Computed values

HfVAlC (P-6m2), ordered P3m1 structure with 0% unlike-atom pairs | LDA (VWN) (remark: doubtful: it includes the strain energy of another functional's geometry) | energy relative to the P-3m1 order with 0% unlike pairs 6.591 meV/atom
TiTaAlC (P63mc) | MACE-MPA-0 (machine-learned potential) | energy relative to the P-3m1 order with 0% unlike pairs -10.96 meV/atom
HfTaAlC (P63mc) | DFT-r2SCAN (remark: doubtful) | energy relative to the P-3m1 order with 0% unlike pairs -32.47 meV/atom
TaWCrC (P3m1) | rSCAN (remark: doubtful: it includes the strain energy of another functional's geometry) | energy relative to the P-3m1 order with 0% unlike pairs -6.149 meV/atom